Simulation summary

HgTe in F-43m was studied in r2SCAN's bands fitted to HSE06's (with spin-orbit coupling), where its band gap of the bands used, in HSE06 with spin-orbit coupling, negative for an overlap equals 0.00 eV.
Al6Ni5O14 in P-1 was studied in DFT (r2SCAN), where its calculated band gap equals 2.20 eV.
AlInMgO8Zn4 in Pm was studied in DFT (r2SCAN), where its density equals 5.34 g/cm³, its energy above competing phases equals 24 meV/atom and its cohesive energy equals 4.54 eV/atom.
Within hybrid DFT (HSE06), Lu3Mg2AlTi2O12 in I41/acd is found to have a calculated least direct gap of 4.89 eV.
Within DFT (r2SCAN), Ge4Nd4PbSnZn12 in Pm is found to have a volume of 19.6 Å³ per atom.
Within r2SCAN+rVV10, As8Mg3Sn6 in P4332 is found to have a formation energy of -0.23 eV per atom.
Within r2SCAN+rVV10, GeTe2Tl (110) in P21/c is found to have an ionization energy of 4.53 eV.
Within DFT (r2SCAN), PtSi2 in Pa-3 is found to have a formation energy of -0.26 eV per atom.